{"compound": "Tc₅Si₃", "space_group": "P6₃/mcm", "system": "(0001)-oriented surface", "method": "DFT-r2SCAN", "surface energy [J/m²]": 2.17}
{"compound": "K₆AlAs₂", "space_group": "Ibam", "system": "(010)-oriented surface", "method": "DFT-r2SCAN", "surface energy [J/m²]": 0.17}
{"compound": "Mo₂C", "space_group": "Pbcn", "system": "(121)-oriented surface", "method": "DFT (LDA)", "surface energy [J/m²]": 3.23}
{"compound": "Bi2SF4", "space_group": "R-3m", "system": "(10-17) surface", "method": "r2SCAN+rVV10", "surface energy [J/m²]": 0.51}
{"compound": "FeCo2Ni", "space_group": "P4/mmm", "system": "(111) surface", "method": "DFT-r2SCAN", "surface energy [J/m²]": 2.40}
{"compound": "Cs₂Te₂S", "space_group": "Pnma", "system": "(001)-oriented surface", "method": "DFT-r2SCAN", "surface energy [J/m²]": 0.16}
{"compound": "TiMoC₂", "space_group": "R3̄m", "system": "(101̄4)-oriented surface", "method": "DFT-r2SCAN", "surface energy [J/m²]": 1.43}
{"compound": "orthorhombic LaScO₃", "system": "(100)-oriented surface", "method": "DFT-r2SCAN", "surface energy [J/m²]": 1.24}
{"compound": "LiVO₃", "space_group": "R3c", "system": "(101̄4)-oriented surface", "method": "DFT-r2SCAN", "surface energy [J/m²]": 0.77}
{"compound": "RbKPdP₂", "space_group": "Cmc2₁", "system": "(110)-oriented surface", "method": "r2SCAN+rVV10", "surface energy [J/m²]": 0.52}
{"compound": "Cs₂LiAsO₃", "space_group": "P2₁/m", "system": "(101̄)-oriented surface", "method": "DFT-r2SCAN", "surface energy [J/m²]": 0.17}
{"compound": "Cd₄Te₃Se", "space_group": "P4̄3m", "system": "(110)-oriented surface", "method": "r2SCAN+rVV10", "surface energy [J/m²]": 0.38}
{"compound": "Mo₂CrHg₃B₆P₁₂", "space_group": "P6̄2m", "system": "(112̄3)-oriented surface, NM calculation", "method": "DFT-r2SCAN", "surface energy [J/m²]": 1.57}
{"compound": "defect chalcopyrite HgGa2S4", "space_group": "I-4", "system": "(103) surface", "method": "r2SCAN+rVV10", "surface energy [J/m²]": 0.69}
{"compound": "Hf₂Zr₂CuAu", "space_group": "P4/mmm", "system": "(103)-oriented surface", "method": "DFT-r2SCAN", "surface energy [J/m²]": 1.74}
{"compound": "Pb8S11", "space_group": "C2", "system": "(100) surface", "method": "r2SCAN+rVV10", "surface energy [J/m²]": 0.20}
{"compound": "Mg2Hg", "space_group": "P6222", "system": "(11-20) surface", "method": "DFT-r2SCAN", "surface energy [J/m²]": 0.65}
{"compound": "V₄O₉", "space_group": "Pnma", "system": "(100)-oriented surface", "method": "DFT-r2SCAN", "surface energy [J/m²]": 0.37}
{"compound": "AgBiTi₂O₆", "space_group": "R3", "system": "(101̄4)-oriented surface", "method": "r2SCAN+rVV10", "surface energy [J/m²]": 1.19}
{"compound": "Zn2P2S", "space_group": "I-4m2", "system": "(112) surface", "method": "DFT-r2SCAN", "surface energy [J/m²]": 0.61}
{"compound": "MnNi4Ga2Al", "space_group": "R-3m", "system": "(01-15) surface", "method": "DFT-r2SCAN", "surface energy [J/m²]": 1.73}
{"compound": "Cu3Se4", "space_group": "R-3m", "system": "(11-20) surface", "method": "r2SCAN+rVV10", "surface energy [J/m²]": 0.46}
{"compound": "Re2GaAlSi2", "space_group": "P4mm", "system": "(101) surface", "method": "DFT-r2SCAN", "remark": "may be polar", "surface energy [J/m²]": 2.54}
{"compound": "Y₆Al₂CH", "space_group": "Fm3̄m", "system": "(221)-oriented surface", "method": "DFT-r2SCAN", "surface energy [J/m²]": 1.10}
{"compound": "L-SbOF", "space_group": "Pnma", "system": "(001)-oriented surface", "method": "DFT-r2SCAN", "surface energy [J/m²]": 0.17}
{"compound": "Cu₆AlSi", "space_group": "Pmm2", "system": "(010)-oriented surface", "method": "DFT-r2SCAN", "surface energy [J/m²]": 1.19}
{"compound": "Sn₁₃O₂₄", "space_group": "P4₂/m", "system": "(100)-oriented surface", "method": "DFT-r2SCAN", "surface energy [J/m²]": 0.90}
{"compound": "TiRhPt₆BeSi", "space_group": "Imm2", "system": "(116)-oriented surface", "method": "DFT-r2SCAN", "surface energy [J/m²]": 2.01}
{"compound": "breathing pyrochlore LiGaCr₄O₈", "system": "(100)-oriented surface", "method": "r2SCAN+U", "remark": "may be polar", "surface energy [J/m²]": 1.47}
{"compound": "Cs₄SnO₄", "space_group": "C2/c", "system": "(021)-oriented surface", "method": "DFT-r2SCAN", "surface energy [J/m²]": 0.21}
{"compound": "AlCrO₃", "space_group": "R3c", "system": "(112̄0)-oriented surface", "method": "r2SCAN+U", "surface energy [J/m²]": 2.21}
{"compound": "LiFe2Ru6Al3", "space_group": "Immm", "system": "(100) surface", "method": "DFT-r2SCAN", "surface energy [J/m²]": 2.39}